Simulation summary

| crystal | space group | theory | remark | magnetization M [μB/atom] |
|---|---|---|---|---|
| tetragonal YCo2H4 | I4_1/a | r2SCAN | - | 0.20 |
| triclinic H2SeO2Cl2 | P1 | r2SCAN+D4 | - | 0.00 |
| orthorhombic Ca5Mn3O8 | F222 | r2SCAN+U | the magnetic order is undecided | 0.31 |
| monoclinic TiMoI2Cl4 | C2 | r2SCAN+U+rVV10 | - | 0.00 |
| orthorhombic La2MnO4 | Cmce | r2SCAN | - | 0.00 |
| tetragonal Rb2ScF5 | P4/mmm | r2SCAN+rVV10 | - | 0.00 |
| tetragonal Li2MnOS | I4/mmm | r2SCAN | - | 0.00 |
| CsFeP | P4/nmm | r2SCAN | - | 0.00 |
| Dy2Tl | P63/mmc | PBE | 4f moments left out | 0.16 |
| tetragonal Cs3Mg2F7 | I4/mmm | r2SCAN | - | 0.00 |
| cubic Co7Zn | Fm-3m | r2SCAN | - | 1.56 |
| Zr4SiSb2 | I4/mcm | PBE | - | 0.00 |
| CaCd2AsP | P-3m1 | HSEsol | - | 0.00 |
| hexagonal SrIr3Ga2 | P6/mmm | PBEsol | - | 0.00 |
| hexagonal LiMn6Ge6 | P6/mmm | PBE | - | 0.97 |
| cubic Cs2NaIrH6 | Fm-3m | PBE | - | 0.00 |
| orthorhombic PbHgF3 | Cmce | r2SCAN | - | 0.00 |
| alpha-CsCl | Pm-3m | r2SCAN+rVV10 | - | 0.00 |
| rhombohedral KScTe2 | R-3m | HSE06 | - | 0.00 |
| hexagonal KNiO3 | P6_3/mmc | r2SCAN | - | 0.20 |
| orthorhombic Rb2TlVO4 | Imm2 | r2SCAN | - | 0.00 |
| LaEuO3 | Pnma | r2SCAN | the magnetic order is undecided | 1.20 |
| monoclinic LiAgTe2F10 | P2/c | r2SCAN+D4 | - | 0.00 |
| L12 MnPd3 | Pm-3m | r2SCAN | - | 1.25 |